Computed values

At the DD-PBE0 level, Ba2ZrMnO6 in Fm-3m (remark: not the ground state) shows a largest local spin magnetic moment μ_spin of 2.823 Bohr magnetons.
At the BEEF-vdW level, Ti4NbV3Si4 in No. 121 shows an E_f of -0.6 eV atom⁻¹.
According to BEEF-vdW, InGaSe2 in No. 156 (+4.5% shear strain between [11-20] and [0001]) has an elastic strain energy of 0.612 meV/atom and a shear component of the stress tensor of 0.130 GPa.
At the MACE-MPA-0 (machine-learned potential) level, Al4InNAs4 in No. 44 shows a shear sound speed (polycrystalline) of 2.747 km s⁻¹ and a Debye characteristic temperature from elastic data of 329.6 K.